DFT results

Q: What does r2SCAN give for CoNi2GeAs (Pnma)?
A: The maximum local magnetic moment is 0.81 μ_B, the magnetisation μ0M is 0.00 T, the magnitude of the spin polarisation P at the Fermi energy is 0.00 % and the energetic preference for ferromagnetism over the lowest-lying alternative ordering is -7 meV per magnetic atom.

Q: What does r2SCAN give for the (110) surface of cubic TiC53 (#216)?
A: The surface energy σ is 3.45 J/m^2.

Task: estimate the r2SCAN result for orthorhombic GeVO4 (#65).
Answer: theoretical band gap 0.76 eV

Task: estimate the r2SCAN result for Cd4ZnS5 (R3m).
Answer: density ρ 4.64 g/cm3, energy relative to the most stable decomposition products 24 meV per atom and crystal binding energy relative to isolated atoms 2.86 eV atom⁻¹